Calculations on C13H20O7 in P21 with r2SCAN+rVV10 yield a splitting of the top two valence bands of 0.00 eV.

Calculations on Fe1 Ni14 Sb1 in P4/mmm with r2SCAN yield a 3d-projected local density of states at the Fermi level per eV per iron atom of 0.45, a 3d-projected local density of states at the Fermi level per eV per nickel atom of 1.23, a 5s-projected local density of states at the Fermi level per eV per antimony atom of 0.065 and a 5p-projected local density of states at the Fermi level per eV per antimony atom of 0.22.

With r2SCAN+U, we obtain for Ca1 Cu2 F9 Rb3 in C2 a V/N of 15.1 Å³/atom.

With r2SCAN, we obtain for Au2 La1 Sn2 in P21/m a per-atom electron population of the occupied Sn(5s) states of 1.5, a band center ε_5s − EF of occupied Sn states of -7.62 eV, a per-atom electron population of the occupied Sn(5p) states of 2.9 and a band center ε_5p − EF of occupied Sn states of -3.26 eV.

Calculations on Mn1 Rh2 Ti1 in P4/mmm with r2SCAN yield a nearest-neighbour Mn–Rh distance of 2.65 Å and a nearest-neighbour Ti–Rh distance of 2.65 Å.

Calculations on K2NaScI6 in R3 with r2SCAN+rVV10 yield a main component Vzz of the EFG tensor at Na of 0.108 ×10²¹ V/m², a Na quadrupolar asymmetry parameter ηQ of 0.00, an abs(CQ) for Na of 0.271 MHz, a frequency of the uppermost Na NQR line of 0.135 MHz, a main component Vzz of the EFG tensor at Sc of 0.13 ×10²¹ V/m² and a Sc quadrupolar asymmetry parameter ηQ of 0.00.

Calculations on Ni1 Rh1 Ti6 in I4/mmm with r2SCAN yield an optical absorption per unit volume of a small spherical particle in water between 400 and 700 nm of 14 μm²/μm³ and an optical absorption per unit volume of a small spherical particle in water between 700 and 1350 nm of 4.1 μm²/μm³.

Calculations on Al1 Cu3 in I4/mmm with r2SCAN yield a reflectance at 450 nm of 50 %, a reflectance at 550 nm of 36 %, a reflectance at 633 nm of 87 % and a reflectance at 650 nm of 89 %.

Calculations on As1 Sb1 Sn1 Zn1 in R3m with r2SCAN+rVV10 yield an elastic shear modulus of 28.2 GPa, a Young modulus of 71.5 GPa, a transverse contraction ratio of 0.27, a crystallographic density Dx of 5.68 g/cm3, a bulk modulus B of 51.9 GPa and a Ranganathan–Ostoja-Starzewski anisotropy index of 0.74.

With r2SCAN+rVV10 shifted to the HSE06 gap, we obtain for P2 S6 V1 in P1 a computed absorption onset relative to the band gap of 0.09 eV, a direct-transition absorption onset at α = 10 × 10⁴ cm⁻¹ of 1.52 eV, an α at 589 nm (direct transitions only) of 8.4 per μm and a theoretical maximum power conversion efficiency of a 0.5 μm thick solar cell from direct absorption of 30.5 %.

With r2SCAN, we obtain for Ga2 Sc1 in P6/mmm a per-atom electron population of the occupied Sc(3d) states of 2.0, a band center ε_3d − EF of occupied Sc states of -1.96 eV, a per-atom electron population of the occupied Ga(4s) states of 1.0, a band center ε_4s − EF of occupied Ga states of -7.60 eV, a per-atom electron population of the occupied Ga(4p) states of 2.3 and a band center ε_4p − EF of occupied Ga states of -3.70 eV.

Calculations on Ca3 Ga9 Ge2 in Immm with r2SCAN yield a 3d-projected local density of states at the Fermi level per eV per calcium atom of 0.29, a 4s-projected local density of states at the Fermi level per eV per gallium atom of 0.074, a 4p-projected local density of states at the Fermi level per eV per gallium atom of 0.25, a 4s-projected local density of states at the Fermi level per eV per germanium atom of 0.063 and a 4p-projected local density of states at the Fermi level per eV per germanium atom of 0.30.